rhombohedral CoFe4 (R-3m) by r²SCAN => bulk modulus 191 GPa